Computed values

We ran GGA-PBEsol on Cd at the Au position (site 1 of 3) in Au5Cu3 intermetallic (space group Cmmm, #65) (sublattice concentration 1/20) and found that its density of states within about 0.4 eV of the Fermi level is 0.286 states/eV per atom.
We ran SOGGA on MgAgPdAl2 intermetallic (space group P-1, #2) and found that its density of states within about 0.4 eV of the Fermi level is 0.272 states/eV per atom and its energy of mixing from MgAg2Al2 and MgPd2Al2 in the C2/m structure is -19.31 meV/atom.
We ran r²SCAN+rVV10 on a neutral N interstitial in Ta4W3Ru (space group Pmmm) (32-atom cell) and found that its density of states within about 0.4 eV of the Fermi level is 0.467 states/eV per atom.
We ran N12 on a neutral Ir vacancy (site 2 of 3) in TaIr5 intermetallic (space group Cmmm, #65) (supercell of 36 atoms) and found that its density of states within about 0.4 eV of the Fermi level is 0.756 states/eV per atom.
We ran r²SCAN on a neutral Au-on-Ni antisite in TbNi4Au (space group F-43m) (24-atom cell) and found that its density of states within about 0.4 eV of the Fermi level is 0.980 states/eV per atom, its spin polarisation near the Fermi level is -48.52 %, its net spin moment of the cell is 28.71 μB and its largest spin moment on one atom is 5.908 μB.
We ran GGA-PBEsol on a neutral Ge vacancy (site 1 of 2) in ordered PtGe0.5Si0.5 (space group Pmc21, #26) (supercell of 32 atoms) and found that its density of states within about 0.4 eV of the Fermi level is 0.263 states/eV per atom.
When neutral interstitial C in Nb3Ru intermetallic (space group Fm-3m, #225) (supercell of 32 atoms) is calculated with HSE, the density of states within about 0.4 eV of the Fermi level is 0.483 states/eV per atom.
We ran N12 on Be12Au intermetallic (space group I4/mmm, #139) and found that its density of states within about 0.4 eV of the Fermi level is 0.234 states/eV per atom.
We ran HSE on Cu substituting for Ru in RuZnSn4 (space group I4/mcm) (1 in 4) (remark: doubtful) and found that its density of states within about 0.4 eV of the Fermi level is 0.344 states/eV per atom.
When neutral interstitial O in Rh2CuAgAl8 intermetallic (space group P-1, #2) (supercell of 24 atoms) is calculated with HSE12s, the density of states within about 0.4 eV of the Fermi level is 0.212 states/eV per atom.
We ran LDA on yttrium scandium arsenide (Y2ScAs2) (space group P4/mbm, #127) and found that its density of states within about 0.4 eV of the Fermi level is 0.774 states/eV per atom.
When niobium tungsten carbide (Nb4W2C5) (space group C2, #5) is calculated with GGA-PBEsol, the density of states within about 0.4 eV of the Fermi level is 0.389 states/eV per atom.